* Ti2PtNiSn2 (space group R3m): MACE-MPA-0 (machine-learned potential) volume per atom 18.9 A^3/atom